First-principles data

| Crystal | Space group | Case | Method | Remark | Result |
|---|---|---|---|---|---|
| hexagonal AlN (aluminum nitride) | P63mc, no. 186 | wurtzite structure, under a constant hydrostatic pressure of 8 GPa, in tension along [2-1-10], other stresses relaxed, stress and strain counted from the hydrostatic state | GGA-PBEsol | - | true tensile stress (at 13.8% tensile strain) 26.1 GPa |
| reaction Ti(CH3)Cl3(g) + SiH4(g) → Ti(SiH3)(CH3)Cl2(g) + HCl(g) | - | - | ωB97X-D3(BJ) | - | Ti-Cl distance (reacting bond in the first reactant) 2.17 Å; Ti-Cl Mayer bond order (reacting bond in the first reactant) 1.15; Hirshfeld charge on the Ti in the first reactant 0.45 e; H-Si distance (reacting bond in the second reactant) 1.48 Å; H-Si Mayer bond order (reacting bond in the second reactant) 0.96 |
| zinc-blende boron nitride | - | magnesium substituting for boron, charge -1, no free-carrier scattering, 1e20 defects/cm³ | HSE06 (partly with r2SCAN force constants) + T-matrix and Boltzmann transport | the same calculation in r2SCAN missed its lab check on dopants that give free carriers; the defect's scattering is probably a little low | lattice thermal conductivity at 300 K (with only the defect's force-constant change) 462 W/(m K) |
| gas-phase reaction SiFI3 → SiFI + I2 | - | - | transition-state theory on r2SCAN-D4//PBE0-D3(BJ) with Lindemann falloff | the same calculation in ωB97M-V missed its lab check on main-group rates; the saddle lies below the separated products | log10 of the rate constant in s⁻¹ (300 °C, in 100 Pa of N2) -12.1 |
| gaseous Cu(CNMe) | - | name: (methyl isocyanide)copper | ωB97X-D3(BJ) | - | Cu-C distance (center to ligand) 1.949 Å |
| Ge in place of one Ni atom 4.3 Å below the Al-terminated NiAl(100) surface | - | - | RPBE on rescaled rev-vdW-DF2 geometries | the same calculation in rev-vdW-DF2 missed its lab check on pure metals; the clean slab may be magnetic; run without spin, though it may be magnetic | substitution energy (Ge taken from solid Ge, Ni returned to ferromagnetic solid Ni) 2.48 eV |
| near-interfacial O_i defect in a SiO2/Si3N4 stack | - | 5.5 Å into the amorphous SiO2 from interface 1, bonded to 2 Si at charge 0, bonded to 2 Si at charge -2 | HSE06 | one site in one model; a metastable level; the defect moves or rebonds away from this site; this method missed its lab check | transition level above valence band of amorphous Si3N4 (0/-1) 1.70 eV; transition level below conduction band of amorphous Si3N4 (0/-1) 2.74 eV; transition level above valence band of amorphous SiO2 (0/-1) 4.09 eV; transition level below conduction band of amorphous SiO2 (0/-1) 3.38 eV |
| F on O's site in amorphous In-Ga-Zn oxide (In:Ga:Zn = 5:1:6) | - | at an O site originally bonded to In at 1.99 Å, In at 2.19 Å, In at 2.20 Å, In at 2.24 Å, Fermi level at the conduction band minimum, against ½F2 and ½O2 | r²SCAN | a learned potential made the glass; not checked against measurements; one site in one model | formation energy (charge +1) -0.98 eV |
| O⁻ production by DEA to gas-phase LuOCl with LuCl as the neutral fragment | - | - | ωB97M-V//ωB97X-D3(BJ) | not checked against measurements | thermochemical threshold energy at 0 K 3.94 eV |
| reaction CoCp(CO)* → Co(Cp)* + CO* on Co/Si-terminated CoSi(100) | - | - | rev-vdW-DF2 | this method missed its lab check | activation barrier from the adsorbed reactant 0.20 eV |
| clean Al(111) | - | Hf atom (bonded to 4 N, and to 2 Al of the surface) of intact adsorbed Hf(NMe2)4, coverage 0.91 per nm² | RPBE ΔSCF on r2SCAN+rVV10 geometries | its lab check passed, but had no case like this; its calibration, in a metal, may not carry over; less sure for a transition metal in a compound | core-level Hf 4f7/2 binding energy (from the Fermi level, calibrated to one measured line) 15.67 eV |
| hafnon (hafnium orthosilicate) | - | complex formed by chlorine substituting for oxygen and the oxygen vacancy, in the lowest form on its migration path | r²SCAN | a rival form or path lies close; not checked against measurements | relaxation volume (charge +3, Fermi level at the valence band top) 10.3 Å³; relaxation volume (charge +3, Fermi level at the conduction band bottom) 22.2 Å³ |
| an O vacancy in amorphous InGaZnO4 | - | 168-atom sample no. 6, Fermi level at the conduction band minimum, against ½O2 | HSE06 | a learned potential made the glass; not checked against measurements | lowest formation energy plus long-range migration barrier (charge +2) 3.63 eV |
| H/Si(111) at a coverage of one H on every top-layer Si atom | - | etch step (*Si)GeCl3 + H2O(g) → *SiH + GeCl3(OH)(g) (H2O breaking the last Ge-Si back bond), 1.15 nm² cell | HSE06-D3(BJ)//r2SCAN+rVV10 | its k-points omit Γ, so the gap may be too wide | lowest unoccupied level of the slab (after the step, with any gaseous product gone, relative to vacuum) -3.42 eV |
| HF* → F* + H* on Al/Ir-terminated IrAl(110) | - | - | r2SCAN+rVV10//rev-vdW-DF2 | the same calculation in rev-vdW-DF2 missed its lab check | activation barrier from the adsorbed reactant 0.03 eV; energy of the transition state relative to the gas-phase reactant -0.28 eV |
| gaseous TiBr | - | name: titanium monobromide | ωB97M-V//ωB97X-D3(BJ) | not checked against measurements | adiabatic ionization energy 6.90 eV; vertical electron affinity 1.16 eV; adiabatic electron affinity 1.23 eV; anion vertical detachment energy 1.28 eV |